Calculated properties

r2SCAN+rVV10 gives the reaction Ru(EtCp)(dmpd) → C14H19Ru* + H* (by C-H scission; Ru(EtCp)(dmpd) = (2,4-dimethylpentadienyl)(ethylcyclopentadienyl)ruthenium) at a full inhibitor layer of 3-hexyne (bound by hexyne → C6H9* + ½ H2; 3.2 per nm²) on bare (0001) face of ruthenium (1.57 nm² supercell) a reacting C-H distance at the transition state of 1.77 Å, a reacting H-Ru distance at the transition state of 1.77 Å and a reacting C-Ru distance at the transition state of 2.48 Å. r2SCAN+rVV10 gives the reaction Hf(NMe2)4 → C8H23HfN4* + H* (by C-H scission; Hf(NMe2)4 = tetrakis(dimethylamido)hafnium) at a full inhibitor layer of (dimethylamino)trimethylsilane (bound by SiMe3(NMe2) → SiC5H14N* + ½ H2; 2.0 per nm²), less one molecule per cell, on bare (110) face of molybdenum (1.54 nm² supercell) a reacting C-H distance at the transition state of 1.42 Å, a reacting H-Mo distance at the transition state of 1.85 Å and a reacting C-Mo distance at the transition state of 2.44 Å. r2SCAN+rVV10 predicts that the reaction Hf(NMe2)4 → C8H23HfN4* + H* (by C-H scission; Hf(NMe2)4 = tetrakis(dimethylamido)hafnium) at a full inhibitor layer of hexafluoroacetylacetone (enol) (bound by Hhfac → C5HO2F6* + ½ H2; 2.0 per nm²), less one molecule per cell, on bare W(110) (1.48 nm² cell) has a reacting C-H distance at the transition state of 1.21 Å, a reacting H-W distance at the transition state of 1.91 Å and a reacting C-W distance at the transition state of 2.54 Å. r2SCAN+rVV10 predicts that the reaction Mo(cht)(CO)3 → C10H7MoO3* + H* (by C-H scission, on the surface's metal atoms; Mo(cht)(CO)3 = tricarbonyl(cycloheptatriene)molybdenum) at a full inhibitor layer of acetic acid (bound by AcOH → C2H3O2* + ½ H2; 5.6 per nm²), less one molecule per cell, on TiN (100), bare (1.78 nm² supercell) has a reacting C-H distance at the transition state of 1.75 Å, a reacting H-Ti distance at the transition state of 1.73 Å and a reacting C-Ti distance at the transition state of 2.32 Å. r2SCAN+rVV10 gives the reaction CoCp2 → C10H9Co* + H* (by C-H scission; CoCp2 = bis(cyclopentadienyl)cobalt) at a full inhibitor layer of aniline (bound by aniline → C6H6N* + ½ H2; 2.0 per nm²) on bare (0001) face of cobalt (1.47 nm² supercell) (remark: an unconfirmed saddle; the inhibitors move aside, over an unknown barrier) a reacting C-H distance at the transition state of 1.58 Å, a reacting H-Co distance at the transition state of 1.54 Å and a reacting C-Co distance at the transition state of 1.94 Å. r2SCAN+rVV10 gives the reaction HfCp(NMe2)3 → C11H22HfN3* + H* (by C-H scission; HfCp(NMe2)3 = (cyclopentadienyl)tris(dimethylamido)hafnium) at a full inhibitor layer of 1,3-dimethylimidazol-2-ylidene (bound by IMe → C5H7N2* + ½ H2; 3.4 per nm²), less one molecule per cell, on bare (111) face of copper (1.48 nm² supercell) (remark: an unconfirmed saddle; the inhibitors move aside, over an unknown barrier) a reacting C-H distance at the transition state of 2.09 Å, a reacting H-Cu distance at the transition state of 3.15 Å and a reacting C-Cu distance at the transition state of 4.09 Å.